[HSE] BaIn2Ir4Sn4 (I-42m, tetragonal): calculated lowest direct bandgap = 0.605 eV
[GGA-PBEsol] C15 TaCo2 (Fd-3m, cubic), Ru substitutional on Co (RuCo), 1-in-16 replacement: energy of substitution = 0.34 eV
[r²SCAN] Ba2TiFeO6 (Fm-3m, cubic), vanadium substitutional on Ti, 1-in-4 replacement: D(E) averaged from about 0.4 eV below to about 0.4 eV above EF = 0.158 states/eV per atom, spin polarization P close to the Fermi level = 81.75 %, total spin magnetic moment of the cell = 17 μ_B, max. atomic spin moment ms = 3.713 μ_B
[HSEsol] MnAu4Ag (P4/mmm, tetragonal), (110) facet, 9.5 Å thick (remark: not the ground state; doubtful: it includes the strain energy of another functional's geometry): specific surface energy = 1.03 J/m²
[SG4] Hf4NiGe4 (C2/m, monoclinic), vanadium substitutional on Hf (14-fold site), 1-in-12 replacement: D(E) averaged from about 0.4 eV below to about 0.4 eV above EF = 0.466 states/eV per atom
[rev-vdW-DF2] Pd2SeS3 (P21, monoclinic), (100) facet, 11.5 Å thick (remark: doubtful): workfunction = 4.83 eV
[HSE] La8Ge5Sb (I-4, tetragonal): D(E) averaged from about 0.4 eV below to about 0.4 eV above EF = 0.515 states/eV per atom
[GGA-PBEsol] CaRuGa2 (R-3m, rhombohedral), neutral Ca vacancy defect (VCa), simulation box of 32 atoms: D(E) averaged from about 0.4 eV below to about 0.4 eV above EF = 0.542 states/eV per atom
[TM] Cu2HgIn2S5 (Cm), (010) surface, 7.9 Å film: ionization potential (IP) = 5.06 eV
[r2SCAN+SOC] Na3TaS4 (I-42m, tetragonal), (100) facet, 6.2 Å thick (remark: doubtful: it includes the strain energy of another functional's geometry): specific surface energy = 0.22 J/m²
[HSE] WGe2, (101) film, about 12 Å thick: D(E) averaged from about 0.2 eV below to about 0.2 eV above EF = 0.320 states/eV per atom
[HSE12] Pt5Pd7 (Cm, monoclinic), Ag substitutional on Pd (AgPd) (site 4 of 7), 1-in-21 replacement: D(E) averaged from about 0.4 eV below to about 0.4 eV above EF = 0.986 states/eV per atom
[GGA-PBEsol] Rb3NbSeSTe2 (Cm, monoclinic): direction-averaged hole mass mh (harmonic mean) = 0.916 mₑ, Hill shear modulus = 4.26 GPa, Hill Young's modulus EH = 11.57 GPa, maximum phonon frequency at Γ (simulation cell) = 442.6 cm^-1, energy of mixing ΔE_mix (reference states: Rb3NbSe2Te2 and Rb3NbS2Te2, both in space group Fmm2) = -0.906 meV/atom, Poisson's ratio (Voigt–Reuss–Hill average) = 0.357
[r2SCAN+D3(BJ)-ATM+SOC] IrPS3Se (C2/m, monoclinic) (remark: doubtful: it includes the strain energy of another functional's geometry): E_f = -0.42 eV atom⁻¹
[DFT-LDA] Pd2Cu7 (P-31m, trigonal): D(E) averaged from about 0.2 eV below to about 0.2 eV above EF = 0.356 states/eV per atom
[BLYP] MgCd2Zn2Se5 (R3m, rhombohedral), (11-20) facet, 4.1 Å thick: ionization potential (IP) = 5.71 eV